DFT results

When α-cristobalite silica(001) (slab thickness = 12.4 Å) is calculated with GGA-PBE, the CBM depth below vacuum is 4.38 eV. Experiment gives SiO2 (phase not stated) an electron affinity of 0.9 eV. When fluorite-type cobalt disilicide(110) [Fm-3m, no. 225] (slab thickness = 5.6 Å) is calculated with r²SCAN (remark: doubtful: it includes the strain energy of another functional's geometry), the γ_surf is 1.92 J/m². We ran GGA-PBEsol on tetragonal BaNi2As2(101) (slab thickness = 7.7 Å) and found that its average nearest-neighbor distance is 2.488 Å, its distance between the top and bottom atomic planes of the slab is 6.572 Å and its smallest interatomic separation is 2.274 Å. When a substitutional In impurity at the Li site (In_Li) in LiB4Ge [Pmmm, no. 47] (site fraction 1/4) is calculated with GGA-PBE, the a is 3.051 Å, the unit cell dimension b is 3.689 Å, the unit-cell edge length c is 5.265 Å, the mean dopant-site bond length (CN = 12) is 2.612 Å and the volume change per atom is 3.552 %. When rock-salt lead selenide(001) [Fm-3m, no. 225] (slab thickness = 18.3 Å) is calculated with GGA-PBE, the ionisation energy is 4.26 eV. When molybdenum mononitride [P63/mmc, no. 194] is calculated with BLYP (remark: doubtful: it includes the strain energy of another functional's geometry), the formation enthalpy is -0.46 eV atom⁻¹. In experiments on MoN (phase not stated), the formation enthalpy is -17 kcal/mol. We ran HSE06@PBE on a (110)-oriented slab of mercury sulfide (thickness ≈ 12 Å) and found that its CBM depth below vacuum is 4.95 eV. We ran GGA-PBEsol on TiMoN2 [P-3m1, no. 164] and found that its a is 2.832 Å, its unit-cell edge length c is 5.530 Å, its crystallographic density Dx is 7.426 g cm⁻³, its average nearest-neighbor distance is 2.129 Å and its smallest interatomic separation is 2.116 Å. When the (11-20) surface of MoTiC2 [P-6m2] (7.1 Å film) is calculated with GGA-PBEsol, the electronic DOS in a window of about ±0.2 eV centered on the Fermi energy is 0.543 states/eV per atom. When NaSbSSe [R3m, no. 160] is calculated with GGA-PBE (remark: doubtful), the orientationally averaged electronic relative permittivity εr,∞ is 10.60 and the long-wavelength index of refraction (isotropic average) is 3.256. We ran PBEsol+D3(BJ) on gold(110) (slab thickness = 7.2 Å) and found that its electronic DOS in a window of about ±0.2 eV centered on the Fermi energy is 0.271 states/eV per atom. When a substitutional B impurity (B_C) in a sheet of carbon (site fraction 1/32) is calculated with GGA-PBEsol, the calculated gap between the highest occupied and lowest unoccupied levels is 0.000 eV.